{"formula": "a-InGaZnO4", "case": "Ga atom (bonded to 5 O; 3.59 Å from the defect) at an O vacancy holding one H (charge +1; as H on metal; the missing O was bonded to 1 In, 2 Ga and 1 Zn; nearest metals Zn at 2.0 Å, Ga at 2.2 Å, In at 2.3 Å, Zn at 3.3 Å and Ga at 3.4 Å)", "xc": "r²SCAN", "remark": "not checked against measurements; a learned potential made the glass; includes a lasting rearrangement of the glass; without the cell's charged background, about 0.2 eV higher per unit of positive charge; with the core hole its sign may differ", "Ga 1s binding energy shift without final-state effects, relative to the Ga average in the defect-free film [eV]": -0.07, "initial-state chemical shift of the Ga 1s XPS binding energy from the same atom's defect-free value [eV]": 0.02}
{"formula": "amorphous SiO2 with 4.1 OH per nm²", "case": "C atom (in C8H20HfO4; bonded to 2 H, O and C; C-O 1.41 Å, C-C 1.52 Å; one of 3 alike) of reacted Hf(OEt)4 (split into C6H15HfO3 (on O) and C2H5O (on Si)), coverage 0.34 per nm²", "xc": "PBEsol ΔSCF on r2SCAN+rVV10 geometries", "remark": "not checked against measurements; one small patch, and a learned potential made the glass; the surface is metastable, as it has a lower form; other products may be lower", "core-level C 1s binding-energy shift (relative to C bonded to 2 H, O and C in gaseous Hf(OEt)4) [eV]": -0.45}